Calculated properties

CrAt$_{3}$ [R$\bar{3}$] by HSE06+D3 → magnetization M 0.75 μB/atom
GdAc$_{2}$O$_{4}$Cl [P4/mmm] by r2SCAN+rVV10 (remark: the magnetic order is undecided) → magnetization M 0.88 μB/atom
Ba(OH)F·H$_{2}$O [Pm] by r2SCAN+rVV10 → magnetization M 0.00 μB/atom
CsPbAs [P6$_{3}$mc] by r2SCAN+rVV10 → magnetization M 0.00 μB/atom
AgBe3BSe5 [P1] by HSEsol → magnetization M 0.00 μB/atom
Cr2Te4O11 [P21/c] by r2SCAN+U → magnetization M 0.00 μB/atom
ordered Mg$_{0.5}$Zn$_{0.5}$Mn [F$\bar{4}$3m] by r²SCAN → magnetization M 0.02 μB/atom
Tl$_{2}$CuF$_{4}$ [Cmce] by r2SCAN+rVV10 (remark: the magnetic order is undecided) → magnetization M 0.14 μB/atom
PaOF$_{3}$ [Pnma] by r2SCAN+rVV10 → magnetization M 0.00 μB/atom
CuMo$_{2}$Cl$_{7}$ [P2$_{1}$/m] by r2SCAN+rVV10 → magnetization M 0.00 μB/atom
HgCoAlO$_{4}$ [Imma] by GGA-PBE → magnetization M 0.00 μB/atom
K$_{3}$Mn$_{2}$As$_{2}$F$_{13}$ [C2/m] by r2SCAN+U → magnetization M 0.00 μB/atom
Ac$_{2}$Ni$_{2}$Sn [Immm] by r²SCAN → magnetization M 0.00 μB/atom
BaMnSbAs [Cmcm] by r²SCAN → magnetization M 0.00 μB/atom
Re$_{3}$As$_{7}$ [Im$\bar{3}$m] by GGA-PBE → magnetization M 0.00 μB/atom
Rb$_{2}$KYF$_{6}$ [P2$_{1}$/c] by r²SCAN → magnetization M 0.00 μB/atom
Ba$_{2}$BC$_{2}$N$_{2}$(CN) [Imm2] by r²SCAN → magnetization M 0.00 μB/atom
Ta4ZnB4 [Immm] by GGA-PBE → magnetization M 0.00 μB/atom
Ta$_{6}$TeSe$_{2}$ [C2/m] by r2SCAN+rVV10 → magnetization M 0.00 μB/atom
antifluorite Rb$_{2}$O [Fm$\bar{3}$m] by r2SCAN+U+rVV10 → magnetization M 0.00 μB/atom
Gd2S3-type Sc2O3 [Pnma] by HSE → magnetization M 0.00 μB/atom
V$_{4}$C$_{2}$N [P4$_{1}$22] by r²SCAN → magnetization M 0.00 μB/atom
Ca$_{4}$FeSe$_{5}$ [R$\bar{3}$m] by r²SCAN → magnetization M 0.00 μB/atom
ThMn$_{2}$Cu$_{2}$ [I4/mmm] by r²SCAN → magnetization M 0.00 μB/atom
LiBeCl$_{3}$ [C2/m] by r2SCAN0 → magnetization M 0.00 μB/atom
CaFe$_{2}$PtO$_{6}$ [R3] by r²SCAN → magnetization M 0.00 μB/atom
SrHgTe2 [R-3m] by r2SCAN+rVV10 → magnetization M 0.00 μB/atom
PbNbS$_{2}$ [P6$_{3}$/mmc] by r²SCAN → magnetization M 0.00 μB/atom
NiMnTe [F$\bar{4}$3m] by r²SCAN → magnetization M 1.67 μB/atom
Li$_{2}$MgPd$_{3}$In$_{2}$ [R3m] by r2SCAN+rVV10 → magnetization M 0.00 μB/atom
CsV$_{2}$O$_{5}$ [Ama2] by r2SCAN+U → magnetization M 0.00 μB/atom
CsRb2UF7 [P4/mbm] by r²SCAN (remark: the magnetic order is undecided) → magnetization M 0.18 μB/atom